{"compound": "InGaAs2", "space_group": "Pmm2", "system": "neutral As-on-Ga antisite (site 1 of 2), 24-atom cell, from the pure elements", "method": "PBEsol", "defect formation energy [eV]": 1.83}
{"compound": "TaCuGe2", "space_group": "P4/nmm", "system": "neutral Ta vacancy, 32-atom cell, from the pure elements", "method": "HSE06", "remark": "doubtful: it includes the strain energy of another functional's geometry", "defect formation energy [eV]": 2.02}
{"compound": "ScBiSb2Te6", "space_group": "Cm", "system": "neutral Sb vacancy (site 1 of 2), 30-atom cell, from the pure elements", "method": "PET-OMat-S+D3(BJ) (machine-learned potential)", "defect formation energy [eV]": 1.60}
{"compound": "MgCdSeTe", "space_group": "Cc, no. 9", "system": "neutral selenium monovacancy (VSe), 32-site supercell, all Δμ = 0 relative to the elemental phases", "method": "PBEsol", "defect formation energy [eV]": 3.13}
{"compound": "Ti₃TaWC₅", "space_group": "R3m, no. 160", "system": "neutral carbon monovacancy (VC) (site 2 of 5), 40-site supercell, all Δμ = 0 relative to the elemental phases", "method": "r²SCAN", "defect formation energy [eV]": 0.98}
{"compound": "Hf₂SnS₄Se₂", "space_group": "P3m1, no. 156", "system": "neutral tin antisite on the hafnium site (SnHf) (next to 3 S and 3 Se), 36-site supercell, all Δμ = 0 relative to the elemental phases", "method": "HSE06+D3(BJ)", "remark": "doubtful: it includes the strain energy of another functional's geometry", "defect formation energy [eV]": 4.01}
{"compound": "Sn5Ge2Si9", "space_group": "P1", "system": "neutral Sn vacancy (site 5 of 5), 32-atom cell, from the pure elements", "method": "SG4", "remark": "doubtful: it includes the strain energy of another functional's geometry", "defect formation energy [eV]": 1.13}
{"compound": "ZnAs₂", "space_group": "I4₁22, no. 98", "system": "neutral zinc monovacancy (VZn), arsenic-rich, 24 atoms/cell", "method": "SevenNet-0 (machine-learned potential)", "defect formation energy [eV]": 0.09}
{"compound": "CsBiSTe", "space_group": "R3m, no. 160", "system": "neutral sulfur monovacancy (VS), 28-site supercell, all Δμ = 0 relative to the elemental phases", "method": "vdW-DF2", "defect formation energy [eV]": 2.44}
{"compound": "In₇GaP₇Sb", "space_group": "Cm, no. 8", "system": "neutral indium monovacancy (VIn) (site 5 of 7), 32-site supercell, all Δμ = 0 relative to the elemental phases", "method": "AM05", "remark": "doubtful: it includes the strain energy of another functional's geometry", "defect formation energy [eV]": 3.75}
{"compound": "Si5Ge3Sn2", "space_group": "Imm2", "system": "neutral Sn vacancy (next to 2 Ge and 2 Si), 30-atom cell, from the pure elements", "method": "LDA", "remark": "doubtful: it includes the strain energy of another functional's geometry", "defect formation energy [eV]": 2.68}
{"compound": "KLa2TaO6", "space_group": "R3", "system": "neutral O vacancy (3-fold site), 30-atom cell, from the pure elements", "method": "MACE-MPA-0 (machine-learned potential)", "remark": "doubtful: the cells may differ in a second way, such as a distortion that only some of them made, so their differences needn't come from the stated change", "defect formation energy [eV]": 5.82}
{"compound": "TaW₃S₅Se₃", "space_group": "Cm, no. 8", "system": "neutral selenium antisite on the tungsten site (SeW) (site 2 of 3), 24-site supercell, all Δμ = 0 relative to the elemental phases", "method": "LDA", "remark": "doubtful: it includes the strain energy of another functional's geometry", "defect formation energy [eV]": 4.37}
{"compound": "Sr₄Mg₃Al", "space_group": "P4/mmm, no. 123", "system": "neutral magnesium monovacancy (VMg) (14-fold site), 32-site supercell, all Δμ = 0 relative to the elemental phases", "method": "PET-MAD-S 1.6 (machine-learned potential)", "defect formation energy [eV]": 0.49}
{"compound": "TaPtAl", "space_group": "F4̄3m, no. 216", "system": "neutral aluminum antisite on the platinum site (AlPt), 24-site supercell, all Δμ = 0 relative to the elemental phases", "method": "LDA", "remark": "doubtful: it includes the strain energy of another functional's geometry", "defect formation energy [eV]": 5.05}
{"compound": "Zr₂Co₃Si₅", "space_group": "C2/c, no. 15", "system": "neutral silicon antisite on the cobalt site (SiCo) (5-fold site), 40-site supercell, all Δμ = 0 relative to the elemental phases", "method": "WC", "remark": "doubtful: it includes the strain energy of another functional's geometry", "defect formation energy [eV]": 2.87}
{"compound": "La₆GeBi₂Te₃", "space_group": "C2/m, no. 12", "system": "neutral bismuth interstitial (Biᵢ), 36-site supercell, all Δμ = 0 relative to the elemental phases", "method": "HSE06", "remark": "doubtful: it includes the strain energy of another functional's geometry", "defect formation energy [eV]": 1.85}
{"compound": "Ca₃Pd₈Au", "space_group": "Cm, no. 8", "system": "neutral palladium monovacancy (VPd) (site 1 of 4), 36-site supercell, all Δμ = 0 relative to the elemental phases", "method": "optB88-vdW", "remark": "doubtful: it includes the strain energy of another functional's geometry", "defect formation energy [eV]": 1.09}
{"compound": "Ti₂MoRu", "space_group": "P4/mmm, no. 123", "system": "neutral ruthenium monovacancy (VRu), 32-site supercell, all Δμ = 0 relative to the elemental phases", "method": "OFR2", "remark": "doubtful: it includes the strain energy of another functional's geometry", "defect formation energy [eV]": 3.26}
{"compound": "In₅As₄Sb", "space_group": "Cm, no. 8", "system": "neutral arsenic monovacancy (VAs) (site 1 of 2), 30-site supercell, all Δμ = 0 relative to the elemental phases", "method": "OFR2", "remark": "doubtful: it includes the strain energy of another functional's geometry", "defect formation energy [eV]": 2.72}
{"compound": "Y₈P₃S₄", "space_group": "C2/m, no. 12", "system": "neutral sulfur monovacancy (VS) (site 3 of 3), 30-site supercell, all Δμ = 0 relative to the elemental phases", "method": "PBEsol", "defect formation energy [eV]": 4.67}
{"compound": "Mg₁₄AgIn", "space_group": "P4/mmm, no. 123", "system": "neutral magnesium monovacancy (VMg) (site 2 of 5), 32-site supercell, all Δμ = 0 relative to the elemental phases", "method": "r2SCAN+rVV10", "remark": "doubtful: it includes the strain energy of another functional's geometry", "defect formation energy [eV]": 1.02}
{"compound": "GaAl₅As₄Sb₂", "space_group": "P2, no. 3", "system": "neutral gallium antisite on the arsenic site (GaAs) (site 1 of 3), 24-site supercell, all Δμ = 0 relative to the elemental phases", "method": "HSE06", "remark": "doubtful: it includes the strain energy of another functional's geometry", "defect formation energy [eV]": 2.73}
{"compound": "Ge₂Si₃", "space_group": "I4̄m2, no. 119", "system": "neutral silicon interstitial (Siᵢ), germanium-rich, 30 atoms/cell", "method": "vdW-DF2", "remark": "doubtful: it includes the strain energy of another functional's geometry", "defect formation energy [eV]": 5.19}